Calculated properties

Q: What does DFT (r2SCAN) give for Cu6Ge2S (P-62m)?
A: The ρ is 7.664 g/cm3, the a-axis lattice constant is 6.730 Å, the length of lattice vector c is 3.086 Å and the average distance from the Cu site to its first coordination shell is 2.699 Å.

Q: What does DFT (PBEsol) give for Ti3Ru (Immm) ((001) in-plane biaxial strain of -1%)?
A: The electronic density of states near the Fermi level (within about 0.2 eV) is 1.093 states/eV per atom, the Fermi velocity averaged over the Fermi surface is 2.799 10⁵ m/s, the energy relative to the unstrained structure is 2.809 meV/atom and the half-trace of the in-plane stress tensor (compression negative) is -2.983 GPa.

Task: estimate the HSE03 result for Zr2TiCu2In3 (Amm2).
Answer: theoretical band-gap energy 0.00 eV

Task: estimate the DFT (PBEsol) result for YAgSe2 (C2/m) (+1% biaxial strain in the (010) plane).
Answer: lowest zone-center optical phonon frequency (negative if imaginary) 52.17 cm-1, orientationally averaged electronic relative permittivity ε_r,∞ 8.553 and static refractive index n(0) averaged over directions 2.925

Q: What does hybrid DFT (HSE06) give for Si2ZrTiO8 (Imm2)?
A: The theoretical E_g^dir is 3.692 eV.

Task: estimate the DFT-LDA result for LaPt3Ga4 (P4/mmm).
Answer: enthalpy of formation -0.81 eV per atom

Task: estimate the PBEsol+D3(BJ) result for MgSn (P-6m2).
Answer: mean atomic volume 22.5 Å³ per atom

Task: estimate the hybrid DFT (HSE06) result for ordered AlP0.2Sb0.8 (I-4) (+2.4% (001) biaxial strain, out-of-plane dimension fixed).
Answer: theoretical E_g^dir 2.005 eV

Task: estimate the TM result for Mg2Pb3S3Se2 (R-3m).
Answer: theoretical band-gap energy 0.46 eV

Q: What does rigid-ion Morse (force field) give for Sc2MgO4 (R3m)?
A: The bulk modulus K is 162 GPa.

Task: estimate the hybrid DFT (HSE06) result for ordered Sn0.5Ge0.5 (R-3m) ((0001) in-plane biaxial strain of -2%).
Answer: theoretical band-gap energy 0.00 eV

Task: estimate the DFT (PBEsol) result for ordered W2CSi0.5Ge0.5 (P-6m2).
Answer: mean atomic volume 12.9 Å³ per atom

Task: estimate the DFT (PBEsol) result for SrPdZnGa (R3m).
Answer: elastic Debye temperature θ_D 227.7 K

Task: estimate the DFT (r2SCAN) result for ordered GaAs0.8Sb0.2 (I-4).
Answer: electron effective mass 0.04 m_e

Task: estimate the DFT (r2SCAN) result for LiCdInSe3 (Cm) ((001) in-plane biaxial strain of +2.4%).
Answer: energy relative to the unstrained structure 5.061 meV/atom and half-trace of the in-plane stress tensor (compression negative) 1.227 GPa

Task: estimate the LAK result for NaLa2RuO6 (C2/m) (remark: not the ground state; doubtful: it includes the strain energy of another functional's geometry).
Answer: enthalpy of formation -2.75 eV per atom

Task: estimate the DFT (PBEsol) result for ordered AlP0.4As0.6 (C2).
Answer: enthalpy of formation -0.49 eV per atom

Q: What does DFT (r2SCAN) give for Cs2MoOF5 (I4mm) (-3.6% biaxial strain in the (001) plane) (remark: without LO-TO splitting)?
A: The highest phonon wavenumber at q = 0 (without LO–TO splitting) is 950 cm-1.

Q: What does DFT (PBEsol) give for Ti4N3 (I4/mmm)?
A: The electronic density of states near the Fermi level (within about 0.2 eV) is 0.528 states/eV per atom, the isotropic shear modulus μ (Hill approximation) is 131.5 GPa, the Hill-averaged Young's modulus is 335.6 GPa, the C11 is 426.3 GPa, the C12 is 203.3 GPa and the C13 is 132.7 GPa.

Q: What does DFT (r2SCAN) give for HfRhNiCu (Pmmm) ((001) in-plane biaxial strain of +0.8%)?
A: The lowest zone-center optical phonon frequency (negative if imaginary) is 132.0 cm-1.

Task: estimate the rVV10 result for BaBi2O4 (R-3m).
Answer: enthalpy of formation -1.81 eV per atom

Task: estimate the r²SCAN+D3(BJ) result for ScAs3Se6 (R3m).
Answer: lowest zone-center optical phonon frequency (negative if imaginary) 12.35 cm-1

Task: estimate the DFT-LDA result for ordered Sr0.5Ca0.5Te (R-3m) (remark: doubtful: it includes the strain energy of another functional's geometry).
Answer: enthalpy of formation -1.70 eV per atom

Q: What does DFT-LDA give for K2BeGeTe4 (I-4) ((001) in-plane biaxial strain of +1%)?
A: The theoretical E_g^dir is 1.288 eV.